Calculations on an O atom (bonded to 2 In and 1 Ga; 3.81 Å from the defect) at interstitial H (charge -1; as H on metal; nearest metals In at 1.7 Å, Ga at 2.8 Å, Ga at 3.5 Å and Zn at 3.7 Å) in low-density a-InGaZnO4 model with ρ = 4.75 g·cm⁻³ with HSE06 on r2SCAN geometries (remark: such values missed their lab check; a learned potential made the glass; usually not the lowest form at this charge) yield a ¹⁷O NMR quadrupolar coupling parameter C_Q of 6.12 MHz.